HSE06-D3(BJ)//r2SCAN+rVV10 run on amorphous HfO₂ with 6.7×10¹⁴ OH/cm², trichloro(cyclopentadienyl)hafnium adsorbed on a full inhibitor layer of aniline (bound by aniline + OH* → C6H6N* + H2O; 4.2 per nm²), surface cell area 1.19 nm² (remark: not checked against measurements; one patch of a glass that a learned potential made) finished: ΔE_ads for the molecularly adsorbed state (negative = stable) = -0.71 eV
optB88-vdW//r2SCAN+rVV10 run on clean TiN (100) facet, Mo(CO)6 adsorbed on a full inhibitor layer of butanal (bound by butanal → C4H7O* + ½ H2; 5.6 per nm²), surface cell area 1.78 nm² (remark: not checked against measurements) finished: ΔE_ads for the molecularly adsorbed state (negative = stable) = -0.74 eV
rev-vdW-DF2//r2SCAN+rVV10 run on bare Rh(111) surface, MoO2Cl2 adsorbed on a full inhibitor layer of aniline (bound by aniline → C6H6N* + ½ H2; 3.0 per nm²), less one molecule per cell,, surface cell area 0.99 nm² (remark: not checked against measurements; its electronic state is in doubt; r2SCAN+rVV10's magnetism here may be an artefact) finished: ΔE_ads for the molecularly adsorbed state (negative = stable) = -2.31 eV
r2SCAN+rVV10 run on bare Mo(110) surface, bis(cyclopentadienyl)cobalt adsorbed, surface cell area 1.12 nm² (remark: crowded by its periodic images; the adsorbed molecule has a nearly broken bond) finished: ΔE_ads for the molecularly adsorbed state (negative = stable) = -4.42 eV
rev-vdW-DF2//r2SCAN+rVV10 run on bare W(110) surface, AlCl3 adsorbed on a full inhibitor layer of aniline (bound by aniline → C6H6N* + ½ H2; 2.7 per nm²), surface cell area 1.48 nm² (remark: not checked against measurements) finished: ΔE_ads for the molecularly adsorbed state (negative = stable) = -1.59 eV
rev-vdW-DF2//r2SCAN+rVV10 run on Si₀.₅Ge₀.₅(100)-(2×1):H (1 H per dimer atom), tetrakis(ethylmethylamido)hafnium adsorbed, surface cell area 1.22 nm² (remark: not checked against measurements; crowded by its periodic images; one random arrangement of the alloy) finished: ΔE_ads for the molecularly adsorbed state (negative = stable) = -0.78 eV
optB88-vdW//r2SCAN+rVV10 run on dried non-crystalline SiO₂ featuring exposed, strained Si sites and free OH groups at an areal density of 1.4 nm⁻², bis(ethylcyclopentadienyl)ruthenium adsorbed on a full inhibitor layer of aniline (bound by aniline → C6H6N* + H*; 1.4 per nm²), surface cell area 1.45 nm² (remark: not checked against measurements; one patch of a glass that a learned potential made; the slab has a lower form) finished: ΔE_ads for the molecularly adsorbed state (negative = stable) = -1.22 eV
optB88-vdW//r2SCAN+rVV10 run on amorphous Al2O3 with 7.2 OH per nm², MoCl5 adsorbed on a full inhibitor layer of FC6H4NH2 (bound by FC6H4NH2 + OH* → C6H5NF* + H2O; 3.6 per nm²), less one molecule per cell,, 1.11 nm² cell (remark: not checked against measurements; includes a rearrangement of the surface; one patch of a glass that a learned potential made; the slab has a lower form) finished: ΔE_ads for the molecularly adsorbed state (negative = stable) = -1.22 eV
r2SCAN+rVV10 run on Cu2O(100) with 5.6 bridging OH per nm² (a model of copper's native oxide), carrying the product of O-H* + Ru(acac)2(CO)2 → O-Ru(acac)(CO)2* + Hacac, H2 adsorbed, 1.43 nm² cell (remark: not checked against measurements; the precursor's own reaction is doubtful; the reference surface relaxed to a lower form) finished: ΔE_ads for the molecularly adsorbed state (negative = stable) = -0.43 eV
r2SCAN+rVV10 run on β-Si3N4(0001) with 6.0 OH and 6.0 NH per nm², carrying the product of Mo(cht)(CO)3 → Mo(cht)(CO)2* + CO, H2 adsorbed, surface cell area 1.50 nm² (remark: not checked against measurements; the precursor's own reaction is doubtful; the slab has a lower form) finished: ΔE_ads for the molecularly adsorbed state (negative = stable) = -0.07 eV
optB88-vdW//r2SCAN+rVV10 run on bare C54-TiSi2(001), H2 adsorbed on a full inhibitor layer of aniline (bound by aniline → C6H6N* + H*; 4.5 per nm²), 1.57 nm² cell (remark: r2SCAN+rVV10 missed its lab check on layers' densities and losses; the slab has a lower form) finished: ΔE_ads for the molecularly adsorbed state (negative = stable) = -0.14 eV
rev-vdW-DF2//r2SCAN+rVV10 run on bare Co(0001) surface, HfCl4 adsorbed on a full inhibitor layer of butylphosphonic acid (bound by BuPO3H2 → PC4H10O3* + ½ H2; 5.4 per nm²), surface cell area 1.47 nm² (remark: not checked against measurements) finished: ΔE_ads for the molecularly adsorbed state (negative = stable) = -0.29 eV
rev-vdW-DF2//r2SCAN+rVV10 run on bare Cu(111) surface, bis(diethylamino)silane adsorbed on a full inhibitor layer of butanethiol (bound by BuSH → C4H9S* + ½ H2; 6.1 per nm²), less one molecule per cell,, surface cell area 1.48 nm² (remark: not checked against measurements) finished: ΔE_ads for the molecularly adsorbed state (negative = stable) = -0.57 eV
RPBE//r2SCAN+rVV10 run on model ruthenium native oxide, disordered RuO₂ on Ru(0001), OH density 3.8 per nm², H2O adsorbed on a full inhibitor layer of acetylacetone (enol) (bound by Hacac + OH* → C5H7O2* + H2O; 2.5 per nm²), surface cell area 1.57 nm² (remark: r2SCAN+rVV10 missed its lab check on layers' densities and losses; its electronic state is in doubt; one patch of a glass that a learned potential made) finished: ΔE_ads for the molecularly adsorbed state (negative = stable) = -0.20 eV
optB88-vdW//r2SCAN+rVV10 run on bare Ru(0001) surface, (tert-butylimido)tris(dimethylamido)tantalum adsorbed on a full inhibitor layer of butanethiol (bound by BuSH → C4H9S* + ½ H2; 5.7 per nm²), less one molecule per cell,, surface cell area 1.57 nm² (remark: not checked against measurements) finished: ΔE_ads for the molecularly adsorbed state (negative = stable) = -1.03 eV
rev-vdW-DF2//r2SCAN+rVV10 run on amorphous MoO₃ with 4.1 OH/nm² (model of the native oxide on Mo), H2 adsorbed on a full inhibitor layer of ethanol (bound by EtOH + OH* → C2H5O* + H2O; 3.4 per nm²), surface cell area 1.46 nm² (remark: r2SCAN+rVV10 missed its lab check on layers' densities and losses; one patch of a glass that a learned potential made) finished: ΔE_ads for the molecularly adsorbed state (negative = stable) = -0.11 eV